Relaxed structures from a DFT study of N on O's site next to interstitial F in SiO2 (P3221)

They can include metastable forms and reference structures, such as a clean host or a free molecule. Learned potentials proposed many of the starting structures, and made any amorphous part.

A periodic cell (FNO95Si48, charge -2), relaxed in HSE06:
145
Lattice="-12.2981 4.2602 0 -2.4596 -12.7805 0 7.3788 4.2602 10.8321" pbc="T T T"
Si -1.127 -2.043 0.027
Si -3.562 -6.255 0.118
O -11.991 -5.863 0.547
O -4.601 -10.306 0.648
O -7.048 -5.989 0.642
O -9.54 -1.821 0.578
O -4.618 -1.802 0.615
O -7.061 2.468 0.619
O -11.987 2.47 0.691
O -2.125 -5.898 0.771
O -9.539 -6.645 1.124
O -7.079 -2.528 1.123
O -9.52 1.756 1.114
O -4.595 1.758 1.089
O -2.109 -10.929 1.209
O -11.98 -2.46 1.239
O -2.151 -2.52 1.177
O -4.578 -6.608 1.335
Si -11.021 -6.397 1.709
Si -3.579 -10.735 1.813
Si -6.08 -6.436 1.848
Si -8.531 -2.251 1.76
Si -3.614 -2.256 1.788
Si -10.934 2.019 1.832
Si -6.034 1.985 1.767
Si -1.123 -6.428 1.904
O -11.606 -7.774 2.265
O -6.491 0.586 2.417
O -6.602 -7.825 2.464
O -9.036 -3.603 2.472
O -4.118 -3.621 2.474
O -11.417 0.637 2.495
O -1.63 0.674 2.498
O -1.659 -7.796 2.563
O -3.555 -9.586 2.949
O -10.944 -5.327 2.923
O -8.462 -1.079 2.852
O -3.555 -1.079 2.886
O 1.476 -1.095 2.942
O -5.955 3.131 2.896
O -6.098 -5.298 2.996
O -1.017 -5.304 3.058
Si -7.543 0.059 3.539
Si -9.852 4.31 3.541
Si -7.545 -8.492 3.587
Si -9.989 -4.231 3.611
Si -5.084 -4.215 3.62
Si -2.645 0.05 3.586
Si -2.609 -8.496 3.656
Si -0.039 -4.184 3.693
O -8.426 1.263 4.046
O -8.493 -7.375 4.246
O -5.948 -3.019 4.237
O -3.606 1.196 4.187
O -10.889 -3.092 4.294
O -0.89 -2.985 4.327
O 1.478 1.11 4.286
O -3.559 -7.404 4.359
O -8.66 3.791 4.467
O -4.152 3.685 4.75
O -1.679 -9.188 4.775
O -9.08 -4.901 4.76
O -4.185 -4.896 4.767
O 0.852 -4.874 4.829
O -6.744 -0.605 4.772
O -1.816 -0.596 4.796
Si -8.649 2.342 5.277
Si -8.583 -6.278 5.422
Si -6.194 -1.958 5.425
Si 1.296 2.214 5.433
Si -3.68 2.284 5.382
Si 1.312 -6.257 5.482
Si -3.658 -6.241 5.467
Si -1.32 -1.963 5.5
N 2.234 -2.131 5.981
O -2.211 2.513 6.008
O -7.135 -6.04 6.089
O -2.217 -5.971 6.122
O -7.217 2.368 6.081
O -9.588 -1.801 6.223
O -4.838 -1.594 6.195
O 2.698 2.503 6.167
O -2.529 -2.687 6.287
O -7.187 -2.649 6.475
O 0.225 1.711 6.529
O -4.691 1.803 6.522
O 0.232 -6.782 6.556
O -4.67 -6.708 6.63
O -0.256 -1.575 6.599
O -7.131 6.006 6.575
Si -1.19 -6.513 7.241
Si -3.784 -2.289 7.189
Si 1.165 -2.191 7.158
Si -6.165 1.938 7.206
Si -1.222 1.993 7.168
Si -6.139 -6.525 7.26
Si -8.55 -2.406 7.3
Si 3.726 1.93 7.269
F 3.541 -3.691 7.745
O -1.704 -7.917 7.837
O -9.101 -3.851 7.791
O -4.341 -3.661 7.814
O 0.705 -3.661 7.769
O -1.818 0.664 7.825
O 3.232 0.53 7.864
O -4.156 4.848 7.866
O -6.416 0.576 7.994
O -6.085 3.142 8.31
O -1.111 3.109 8.328
O -1.088 -5.443 8.437
O -3.457 -1.274 8.39
O -6.106 -5.444 8.459
O 1.422 -1.299 8.521
O 3.814 2.991 8.487
O 4.011 -5.803 8.608
Si -7.7 0.008 8.899
Si 2.318 -8.621 9.036
Si -0.111 -4.269 8.987
Si -2.623 -0.055 9.013
Si -5.108 4.197 8.999
Si -0.155 4.213 8.993
Si -5.146 -4.29 9.057
Si 2.343 -0.12 9.05
O 1.426 -7.43 9.649
O -1.043 -3.173 9.721
O -3.597 0.995 9.745
O 1.404 1.052 9.667
O -1.072 5.341 9.673
O -5.977 5.355 9.707
O -6.016 -3.178 9.791
O 3.879 -3.243 10.002
O -4.092 -4.927 10.101
O 0.866 -4.907 10.109
O -6.636 -0.598 10.113
O -1.574 -0.615 10.1
O -4.163 3.525 10.12
O 0.794 3.559 10.117
O 3.324 -0.637 10.222
O 5.73 3.593 10.208
Si 1.356 -6.279 10.779
Si -1.107 -1.985 10.8
Si -6.102 -1.904 10.794
Si -3.645 2.181 10.831
Si 1.316 2.192 10.789
Si -1.131 6.495 10.796

A periodic cell (FNO95Si48, charge -1, net moment 1 μB), relaxed in HSE06:
145
Lattice="-12.2981 4.2602 0 -2.4596 -12.7805 0 7.3788 4.2602 10.8321" pbc="T T T"
Si -11.001 -1.988 0.049
Si -8.562 2.232 0.038
O -2.182 -6.082 0.541
O -4.653 -1.853 0.545
O -4.637 -10.259 0.647
O -12.027 -6.005 0.634
O -7.115 -6.027 0.685
O -9.55 -1.746 0.698
O -12.002 2.491 0.682
O -7.098 2.481 0.651
O -9.574 -6.85 1.027
O -2.185 -10.994 1.142
O -4.637 -6.775 1.134
O -2.178 -2.465 1.133
O -4.633 1.759 1.127
O -7.098 -2.512 1.181
O -12.026 -2.438 1.209
O -9.552 1.757 1.216
Si -10.991 -6.578 1.735
Si -3.652 -2.252 1.739
Si -3.631 -10.754 1.802
Si -6.075 -6.525 1.807
Si -1.218 -6.443 1.775
Si -6.074 1.997 1.798
Si -8.535 -2.239 1.851
Si -11.008 2.001 1.862
O -11.542 -7.942 2.38
O -4.112 -3.62 2.448
O -6.578 -7.894 2.485
O -1.686 -7.81 2.49
O -9.061 -3.611 2.501
O 0.78 -3.634 2.51
O -6.592 0.628 2.458
O -1.702 0.659 2.462
O -1.271 -5.209 2.806
O -3.65 -1.06 2.823
O -3.534 -9.623 2.945
O -10.824 -5.501 2.916
O -5.979 3.119 2.947
O -5.968 -5.399 2.957
O -8.446 -1.111 2.999
O 1.36 -1.122 2.995
Si -7.519 -8.535 3.627
Si -2.606 -8.496 3.619
Si -9.958 -4.348 3.616
Si -5.036 -4.259 3.601
Si -0.231 -4.256 3.608
Si -7.503 0.026 3.648
Si -2.714 0.025 3.552
Si -9.959 4.255 3.612
O -5.977 -3.128 4.245
O -3.643 1.179 4.19
O 1.439 1.17 4.247
O -8.481 -7.425 4.276
O -3.564 -7.39 4.288
O -10.981 -3.35 4.325
O -1.062 -3.09 4.334
O -8.375 1.163 4.355
O 0.539 -5.224 4.611
O -1.897 -0.647 4.744
O -8.955 3.665 4.719
O -1.672 -9.14 4.761
O -8.991 -4.936 4.76
O -4.112 -4.879 4.769
O -6.539 -0.629 4.763
O -4.133 3.645 4.802
Si 1.222 -6.415 5.396
Si -8.539 -6.315 5.441
Si -3.601 -6.254 5.429
Si -6.074 -2.02 5.409
Si -1.181 -1.915 5.447
Si -3.612 2.245 5.401
Si 1.321 2.268 5.417
F 1.499 -3.164 5.504
Si -8.412 2.341 5.473
O -9.61 -1.818 5.986
O -2.121 2.444 5.97
O -6.876 2.577 5.957
O -7.081 -6.086 6.08
O -2.143 -6.029 6.062
O -4.651 -1.789 6.112
N 0.291 -1.386 6.086
O 2.763 2.537 6.077
O -7.133 -2.531 6.507
O 0.288 -6.864 6.631
O -4.6 -6.733 6.601
O -2.174 -2.467 6.609
O -4.531 1.747 6.632
O 0.312 1.787 6.582
O -7.102 6.002 6.597
O 3.091 -2.163 6.845
Si 1.429 -2.32 6.997
Si -8.584 -2.266 7.147
Si -6.06 -6.531 7.239
Si -1.155 -6.514 7.246
Si -6.016 2.028 7.203
Si -1.16 1.999 7.189
Si 3.738 1.996 7.244
Si -3.618 -2.249 7.259
O 3.225 -7.895 7.839
O 0.919 -3.672 7.814
O -6.606 0.664 7.826
O -1.728 -7.857 7.918
O -4.117 -3.634 7.916
O -1.705 0.648 7.871
O 3.167 0.646 7.877
O -4.081 4.868 7.902
O 3.824 -5.385 8.276
O -1.148 3.151 8.32
O -6.012 -5.393 8.378
O -1.039 -5.358 8.352
O 1.346 -1.26 8.353
O -3.568 -1.115 8.409
O -5.965 3.126 8.385
O 3.845 3.114 8.403
Si -0.054 -4.217 8.946
Si 2.321 -8.517 9.019
Si -5.07 -4.273 9.045
Si 2.225 -0.097 8.97
Si -7.551 0.004 8.956
Si -2.615 0.018 9.044
Si -0.204 4.243 9.031
Si -5.042 4.261 9.046
O 3.782 -3.181 9.647
O -1.003 -3.077 9.581
O 1.393 -7.378 9.671
O -6.018 -3.147 9.686
O 1.268 1.025 9.661
O -3.541 1.144 9.731
O -5.974 5.413 9.672
O -1.137 5.35 9.732
O -6.613 -0.645 10.106
O 3.208 -0.65 10.145
O 0.726 3.551 10.147
O -4.159 -4.918 10.205
O 0.794 -4.867 10.168
O -1.671 -0.613 10.187
O -4.124 3.649 10.219
O 5.744 3.655 10.164
Si 1.298 -6.244 10.813
Si -6.097 -1.995 10.809
Si -1.141 -2.016 10.775
Si 3.719 -2.033 10.77
Si 1.247 2.168 10.787
Si 6.237 2.273 10.829

A periodic cell (FNO95Si48), relaxed in HSE06:
145
Lattice="-12.2981 4.2602 0 -2.4596 -12.7805 0 7.3788 4.2602 10.8321" pbc="T T T"
Si -6.094 -10.516 0.007
Si -8.542 -6.262 0.001
Si -3.693 -6.288 0.01
Si -13.455 -6.235 0
Si -10.98 -2.01 0.014
Si -6.112 -1.991 0.005
Si -8.55 2.269 0
O -2.235 -6.018 0.645
O -4.63 -1.758 0.59
O -4.646 -10.268 0.663
O -12.008 -5.998 0.662
O -7.101 -6.027 0.673
O -9.541 -1.839 0.702
O -7.098 2.498 0.652
O -12.012 2.571 0.712
O -2.171 -10.993 1.147
O -9.558 -6.775 1.143
O -12.051 -2.502 1.109
O -2.176 -2.521 1.085
O -4.656 -6.817 1.194
O -7.062 -2.479 1.212
O -4.645 1.749 1.155
O -9.56 1.767 1.153
Si -3.622 -2.261 1.744
Si -3.622 -10.769 1.801
Si -11.001 -6.523 1.806
Si -6.101 -6.53 1.836
Si -1.198 -6.522 1.772
Si -10.997 2.012 1.832
Si -6.097 1.987 1.807
Si -8.523 -2.301 1.857
O -11.526 -7.905 2.442
O -1.69 -7.91 2.422
O -4.159 -3.63 2.394
O 0.77 -3.638 2.444
O -6.631 0.609 2.449
O -1.654 0.613 2.425
O -6.641 -7.892 2.497
O -8.999 -3.69 2.513
O -1.096 -5.412 2.936
O -3.528 -1.147 2.907
O -3.551 -9.667 2.977
O -10.907 -5.421 2.979
O -6 -5.398 2.982
O -8.482 -1.172 3.006
O 1.398 -1.161 3.015
O -6.021 3.094 2.976
Si -7.559 -8.55 3.643
Si -2.606 -8.522 3.599
Si -0.16 -4.282 3.594
Si -5.053 -4.245 3.584
Si -7.553 -0.013 3.618
Si -2.592 -0.02 3.571
Si -9.967 4.257 3.627
Si -9.967 -4.301 3.651
O -3.525 -7.371 4.247
O -1.107 -3.156 4.244
O -8.522 1.11 4.244
O -3.525 1.12 4.219
O -8.508 -7.441 4.318
O -10.901 -3.149 4.273
O -5.98 -3.113 4.255
O 1.401 1.136 4.276
O 0.774 -4.912 4.747
O -4.069 -4.847 4.711
O -1.668 -0.647 4.731
O -1.661 -9.14 4.751
O -9.068 -4.938 4.827
O -6.601 -0.615 4.775
O -9.013 3.639 4.772
O -4.152 3.597 4.786
Si 1.311 -6.274 5.415
Si -3.566 -6.222 5.375
Si -6.075 -1.997 5.415
Si -1.159 -2.024 5.39
Si -8.538 2.236 5.4
Si -3.592 2.219 5.394
Si 1.319 2.272 5.417
Si -8.565 -6.322 5.477
O -2.111 -6.006 6.025
O 0.304 -1.802 6.018
O -7.047 2.4 5.978
O -2.144 2.478 6.04
O -7.101 -6.098 6.105
O -9.535 -1.747 6.057
O -4.627 -1.745 6.069
O 2.766 2.526 6.07
O -4.573 -6.668 6.546
O 0.318 -6.763 6.589
O -7.085 -2.506 6.566
O -2.161 -2.485 6.563
O 2.767 -2.469 6.591
O -4.572 1.675 6.561
O 0.313 1.782 6.578
O -7.114 5.978 6.639
Si -6.044 1.923 7.144
Si -6.014 -6.494 7.223
Si -1.142 -6.508 7.214
Si -8.538 -2.263 7.215
Si 1.292 -2.26 7.206
Si -3.608 -2.236 7.219
Si -1.143 2.011 7.217
Si 3.726 2.006 7.26
O 3.228 -7.904 7.848
O -1.682 -7.877 7.867
O -4.113 -3.612 7.878
O 0.798 -3.644 7.863
O -6.637 0.612 7.858
O -1.645 0.632 7.874
O 3.129 0.666 7.912
O -3.908 4.88 7.92
N -5.919 3.182 8.294
O -5.993 -5.354 8.362
O -1.085 -5.384 8.369
O 3.831 -5.425 8.392
O -3.529 -1.112 8.371
O 1.292 -1.128 8.351
O -1.094 3.147 8.36
O 3.821 3.131 8.409
F 5.063 -0.922 8.777
Si 2.307 -8.505 9.027
Si -0.147 -4.251 9.022
Si -5.056 -4.23 9.029
Si -7.557 -0.003 9.033
Si -2.59 0.017 9.026
Si 2.201 0 9.049
Si -0.163 4.281 9.02
Si -4.898 4.329 9.055
O 1.377 -7.363 9.671
O 3.771 -3.165 9.697
O -5.992 -3.091 9.671
O -1.077 -3.102 9.658
O 1.261 1.137 9.69
O -3.523 1.167 9.655
O -1.099 5.421 9.663
O -5.85 5.474 9.653
O -4.141 -4.866 10.193
O 0.763 -4.877 10.196
O 3.059 -0.667 10.243
O -6.593 -0.597 10.182
O -1.68 -0.615 10.198
O 0.745 3.649 10.194
O -4.028 3.68 10.243
O 5.715 3.67 10.183
Si 6.252 2.3 10.828

A periodic cell (FNO95Si48), relaxed in HSE06:
145
Lattice="-12.2981 4.2602 0 -2.4596 -12.7805 0 7.3788 4.2602 10.8321" pbc="T T T"
Si -6.072 -10.516 0.027
Si -8.516 -6.266 0.011
Si -8.468 2.229 0.012
Si -13.416 -6.176 0.087
O -4.586 -10.281 0.604
O -2.16 -6.033 0.629
O -9.541 -1.778 0.649
O -12.039 2.529 0.614
O -7.066 -6.017 0.658
O -11.938 -5.948 0.666
O -4.613 -1.788 0.651
O -7.035 2.409 0.705
O -7.077 -2.506 1.149
O -9.563 1.8 1.111
O -9.513 -6.772 1.176
O -4.615 -6.748 1.174
O -12.001 -2.518 1.153
O -2.163 -2.539 1.162
O -4.558 1.805 1.25
O -2.121 -10.889 1.263
Si -3.621 -10.723 1.818
Si -10.957 -6.506 1.828
Si -6.068 -6.51 1.825
Si -1.158 -6.524 1.792
Si -8.523 -2.256 1.804
Si -3.607 -2.266 1.815
Si -11.018 2.026 1.757
Si -6.024 1.99 1.883
O -11.522 -7.882 2.437
O -1.673 -7.906 2.439
O -11.525 0.638 2.399
O -1.665 0.664 2.441
O -6.594 -7.882 2.479
O -9.031 -3.628 2.473
O -4.136 -3.624 2.494
O -6.501 0.606 2.548
O -1.085 -5.394 2.939
O -8.44 -1.117 2.941
O -3.515 -1.122 2.948
O 1.364 -1.128 2.927
O -3.621 -9.596 2.972
O -10.873 -5.412 3.004
O -6 -5.391 2.983
O -6.007 3.146 3.009
Si -7.518 -8.501 3.648
Si -2.624 -8.499 3.6
Si -9.957 -4.25 3.637
Si -5.081 -4.247 3.64
Si -0.148 -4.245 3.567
Si -7.514 -0.006 3.644
Si -2.589 0.021 3.594
Si -10.001 4.263 3.587
O -3.514 -7.321 4.229
O -1.076 -3.104 4.218
O -8.461 1.149 4.241
O 1.349 1.133 4.228
O -8.434 -7.359 4.315
O -10.917 -3.119 4.259
O -6.033 -3.118 4.278
O -3.534 1.141 4.259
O 0.787 -4.868 4.723
O -1.638 -0.599 4.739
O -9.074 3.637 4.75
O -1.709 -9.153 4.756
O -9.021 -4.854 4.801
O -4.161 -4.86 4.815
O -6.651 -0.643 4.844
O -4.119 3.641 4.792
Si -3.617 -6.246 5.421
Si 1.297 -6.237 5.395
Si -1.142 -1.988 5.38
Si -3.619 2.25 5.426
Si 1.281 2.247 5.39
Si -8.545 2.264 5.404
Si -8.526 -6.233 5.467
Si -6.126 -2.031 5.466
O 0.304 -1.771 6.05
O -9.551 -1.716 6.037
O 2.742 2.477 6.019
O -7.085 -5.99 6.146
O -2.178 -5.994 6.09
O -4.673 -1.788 6.113
O -7.095 2.507 6.058
O -2.173 2.483 6.089
O -4.626 -6.821 6.539
O -2.166 -2.471 6.522
O 0.287 -6.724 6.553
O -7.143 -2.552 6.604
O 2.754 -2.501 6.564
O -4.643 1.74 6.563
O 0.292 1.742 6.558
O -7.098 6.065 6.608
Si -6.046 -6.556 7.241
Si -1.156 -6.506 7.226
Si -8.601 -2.256 7.227
Si -3.601 -2.271 7.212
Si 1.302 -2.269 7.214
Si -6.093 1.989 7.213
Si -1.15 1.984 7.228
Si 3.72 2.003 7.209
O 3.052 -7.868 7.825
O -4.036 -3.69 7.837
O 3.227 0.608 7.845
O -1.66 -7.899 7.857
O 0.786 -3.649 7.864
O -6.622 0.615 7.861
O -1.66 0.604 7.879
O -4.131 4.849 7.868
O -5.859 -5.482 8.429
O -1.074 -5.406 8.402
O 3.786 -5.377 8.367
O -3.516 -1.171 8.389
O 1.371 -1.155 8.378
O -6.007 3.1 8.378
O -1.053 3.103 8.384
O 3.707 3.122 8.369
Si 2.195 -8.531 9.02
Si -4.907 -4.336 9.025
Si -0.137 -4.263 9.036
Si -7.557 -0.002 9.022
Si -2.595 -0.02 9.035
Si 2.308 -0.013 9.016
Si -5.069 4.233 9.026
Si -0.115 4.243 9.022
F -7.248 -3.352 9.316
O 1.294 -7.4 9.724
O -1.065 -3.116 9.678
O 3.809 -3.124 9.673
O -3.538 1.118 9.671
O 1.375 1.122 9.668
O -6.006 5.371 9.665
O -1.049 5.368 9.688
N -5.929 -3.191 9.786
O -3.914 -4.881 10.161
O 0.788 -4.88 10.204
O -6.612 -0.605 10.186
O -1.668 -0.629 10.205
O 3.245 -0.625 10.178
O -4.134 3.614 10.183
O 0.823 3.625 10.177
O 5.583 3.572 10.151
Si 3.757 -2.004 10.831
Si -3.613 2.237 10.83
Si 1.317 2.24 10.827
Si 6.184 2.238 10.811

A periodic cell (FNO95Si48), relaxed in HSE06:
145
Lattice="-12.2981 4.2602 0 -2.4596 -12.7805 0 7.3788 4.2602 10.8321" pbc="T T T"
Si -6.06 -10.568 0.033
Si -13.468 -6.289 0.02
Si -1.125 -2.025 0.01
Si -8.528 2.234 0.004
O -11.996 -6.046 0.621
O -7.042 -6.042 0.627
O -2.117 -6.043 0.598
O -9.524 -1.808 0.624
O -4.608 -1.813 0.588
O -7.064 2.48 0.626
O -4.616 -10.321 0.697
O -11.977 2.481 0.667
O -9.516 -6.737 1.107
O -11.976 -2.594 1.09
O -2.15 -11.016 1.21
O -4.585 -6.755 1.155
O -7.063 -2.514 1.161
O -2.148 -2.508 1.159
O -9.516 1.747 1.181
O -4.617 1.717 1.178
Si -1.119 -6.572 1.746
Si -10.966 -6.523 1.767
Si -6.045 -6.529 1.796
Si -8.522 -2.277 1.797
Si -3.617 -2.273 1.772
Si -10.964 2.015 1.832
Si -6.074 1.99 1.802
Si -3.604 -10.796 1.86
O -11.44 -7.919 2.41
O -6.566 -7.905 2.449
O -1.695 -7.926 2.391
O -9.025 -3.652 2.46
O -4.124 -3.64 2.451
O -11.479 0.643 2.495
O -6.606 0.622 2.456
O -1.642 0.602 2.519
O -1.01 -5.459 2.901
O -10.902 -5.406 2.93
O -8.473 -1.142 2.942
O -3.594 -1.114 2.892
O -5.996 3.128 2.94
O -3.536 -9.671 3.013
O -5.988 -5.407 2.952
O 1.416 -1.095 2.958
Si -7.517 -8.523 3.597
Si -2.593 -8.505 3.598
Si -9.978 -4.275 3.602
Si -5.063 -4.264 3.603
Si -0.143 -4.299 3.589
Si -7.545 -0.008 3.603
Si -2.653 -0.027 3.607
Si -9.92 4.293 3.594
O -8.451 -7.381 4.239
O -3.527 -7.363 4.242
O -1.168 -3.214 4.192
O -10.92 -3.135 4.237
O -6.008 -3.129 4.242
O 1.513 1.256 4.192
O -8.479 1.129 4.253
O -3.57 1.124 4.253
O -1.61 -9.066 4.745
O -8.978 3.65 4.738
O -9.068 -4.901 4.778
O -4.14 -4.881 4.773
O 0.756 -4.908 4.781
O -1.81 -0.74 4.783
O -6.62 -0.639 4.764
O -4.145 3.624 4.764
Si -8.538 -6.281 5.414
Si -3.62 -6.261 5.416
Si 1.286 -6.291 5.41
Si -1.295 -2.136 5.38
Si -6.101 -2.018 5.406
Si -3.62 2.248 5.409
Si -8.512 2.261 5.402
Si 1.365 2.332 5.386
F 0.732 -0.608 5.659
O -7.051 2.467 6.043
O -2.157 2.494 6.026
O -7.087 -6.035 6.066
O -2.172 -6.022 6.076
O -9.565 -1.782 6.064
O -4.659 -1.769 6.073
N 0.209 -1.825 6.141
O 2.796 2.555 6.084
O -2.267 -2.718 6.516
O 0.324 1.861 6.523
O -4.63 -6.764 6.569
O 0.281 -6.802 6.562
O -7.108 -2.526 6.558
O 2.794 -2.489 6.578
O -4.602 1.751 6.588
O -7.076 5.985 6.573
Si -6.086 -6.547 7.221
Si -1.165 -6.547 7.219
Si -8.552 -2.275 7.217
Si -3.662 -2.321 7.213
Si -6.064 1.98 7.22
Si -1.135 2.014 7.176
Si 3.776 1.988 7.23
Si 1.361 -2.347 7.292
O -1.615 0.607 7.796
O 3.22 0.608 7.844
O -4.135 4.841 7.847
O -1.695 -7.923 7.858
O 3.239 -7.913 7.872
O -4.232 -3.656 7.89
O 0.841 -3.745 7.875
O -6.58 0.6 7.87
O -3.461 -1.182 8.331
O -6.036 -5.457 8.41
O -1.068 -5.447 8.396
O 3.83 -5.408 8.366
O -6.012 3.102 8.378
O -1.106 3.105 8.365
O 3.873 3.074 8.418
O 1.451 -1.24 8.458
Si 2.337 -8.551 9.046
Si -0.121 -4.322 9.042
Si -7.525 -0.02 9.021
Si -2.535 -0.026 8.958
Si 2.338 -0.03 9.035
Si -5.055 4.226 9.021
Si -0.162 4.232 9.019
Si -5.122 -4.305 9.06
O -1.034 -3.148 9.65
O -3.482 1.102 9.609
O 1.4 -7.422 9.704
O -6.061 -3.182 9.725
O 3.839 -3.133 9.66
O 1.36 1.083 9.664
O -5.966 5.372 9.689
O -1.087 5.367 9.685
O -1.594 -0.635 10.117
O -4.146 -4.916 10.189
O 0.798 -4.93 10.216
O -6.607 -0.66 10.181
O 3.305 -0.607 10.191
O -4.115 3.584 10.162
O 0.781 3.593 10.16
O 5.751 3.619 10.191
Si -1.108 -2.011 10.792
Si 3.793 -2.008 10.817
Si -3.584 2.199 10.785
Si 1.302 2.217 10.808

A periodic cell (FNO95Si48, charge -1, net moment 1 μB), relaxed in HSE06:
145
Lattice="-12.2981 4.2602 0 -2.4596 -12.7805 0 7.3788 4.2602 10.8321" pbc="T T T"
Si -11.004 -2.024 0.017
Si -1.143 -2.025 0.021
Si -3.578 -6.252 0.093
O -4.61 -10.27 0.632
O -7.074 -6.001 0.646
O -12.017 -5.894 0.576
O -9.536 -1.774 0.631
O -4.627 -1.789 0.608
O -7.078 2.471 0.637
O -2.14 -5.923 0.748
O -12.001 2.481 0.694
O -7.083 -2.524 1.142
O -9.534 1.761 1.147
O -4.597 1.776 1.072
O -2.133 -10.961 1.165
O -9.563 -6.662 1.152
O -11.984 -2.466 1.217
O -2.165 -2.513 1.169
O -4.6 -6.643 1.286
Si -11.043 -6.413 1.739
Si -3.593 -10.742 1.787
Si -6.09 -6.463 1.836
Si -8.529 -2.251 1.795
Si -3.628 -2.257 1.781
Si -10.965 2.006 1.834
Si -6.03 1.98 1.761
Si -1.133 -6.465 1.875
O -11.589 -7.803 2.331
O -6.466 0.562 2.391
O -1.661 0.661 2.449
O -6.615 -7.853 2.452
O -1.66 -7.842 2.519
O -9.054 -3.607 2.481
O -4.14 -3.626 2.453
O -11.451 0.626 2.499
O -3.548 -9.618 2.948
O -10.968 -5.334 2.941
O -8.43 -1.099 2.915
O -3.573 -1.093 2.894
O -5.96 3.099 2.924
O -1.037 -5.356 3.046
O -6.081 -5.339 2.995
O 1.435 -1.128 2.982
Si -7.465 0.026 3.545
Si -7.537 -8.514 3.593
Si -2.614 -8.504 3.632
Si -10.003 -4.242 3.622
Si -5.089 -4.231 3.609
Si -2.65 0.043 3.561
Si -9.93 4.315 3.557
Si -0.08 -4.228 3.678
O -8.326 1.264 4.065
O -5.985 -3.056 4.227
O -3.592 1.188 4.188
O -8.5 -7.409 4.256
O -3.56 -7.386 4.303
O -10.904 -3.104 4.309
O -0.966 -3.046 4.311
O 1.411 1.129 4.28
O -8.848 3.754 4.61
O -1.692 -9.161 4.782
O -9.084 -4.92 4.757
O -4.164 -4.876 4.76
O 0.834 -4.876 4.829
O -6.641 -0.599 4.779
O -1.788 -0.6 4.756
O -4.135 3.673 4.756
Si -8.496 2.32 5.281
Si -8.576 -6.293 5.419
Si -3.646 -6.242 5.433
Si -6.128 -1.982 5.419
Si -1.24 -1.94 5.45
Si 1.29 2.245 5.434
Si -3.638 2.277 5.382
Si 1.312 -6.261 5.486
O -2.168 2.497 6.004
O -7.126 -6.049 6.075
O -2.199 -5.99 6.087
O -4.707 -1.701 6.11
O -7.119 2.422 6.101
O 2.723 2.502 6.119
N 2.446 -2.365 6.158
O -9.566 -1.796 6.192
O 0.06 -1.518 6.28
O -7.13 -2.59 6.511
O -2.296 -2.557 6.495
O -4.624 1.787 6.545
O 0.249 -6.763 6.59
O -4.655 -6.72 6.594
O 0.264 1.739 6.569
O -7.123 5.989 6.575
Si -6.113 -6.512 7.241
Si -1.198 -6.52 7.235
Si -3.694 -2.267 7.224
Si 1.178 -2.213 7.223
Si -6.077 1.945 7.243
Si -1.198 1.992 7.188
Si -8.53 -2.385 7.286
Si 3.732 1.949 7.25
F 3.555 -3.676 7.656
O -1.721 -7.916 7.843
O -9.076 -3.829 7.782
O -4.213 -3.654 7.846
O 0.627 -3.625 7.78
O -1.76 0.633 7.829
O 3.207 0.552 7.851
O -4.13 4.874 7.882
O -6.408 0.572 7.974
O -6.059 -5.402 8.409
O -1.132 -5.436 8.428
O -3.533 -1.19 8.408
O -6.016 3.131 8.35
O -1.129 3.109 8.351
O 1.41 -1.256 8.505
O 3.817 3.019 8.457
O 3.983 -5.762 8.594
Si -7.691 0.02 8.884
Si 2.324 -8.598 9.018
Si -5.105 -4.264 9.043
Si -0.178 -4.272 9.009
Si -2.628 -0.016 9.022
Si -5.074 4.234 9.023
Si -0.177 4.227 9.006
Si 2.335 -0.071 9.061
O 1.429 -7.405 9.625
O -1.094 -3.163 9.73
O -5.997 -3.131 9.722
O -3.557 1.092 9.719
O 1.378 1.076 9.671
O -5.984 5.38 9.695
O -1.093 5.359 9.681
O 3.855 -3.197 9.914
O -4.12 -4.912 10.147
O 0.843 -4.892 10.092
O -6.654 -0.575 10.121
O -1.617 -0.615 10.127
O 0.771 3.58 10.137
O 3.306 -0.619 10.219
O -4.138 3.601 10.174
O 5.72 3.611 10.201
Si 1.352 -6.262 10.762
Si -1.146 -1.984 10.826
Si -6.115 -1.901 10.774
Si 1.298 2.214 10.804
Si -1.151 6.502 10.817
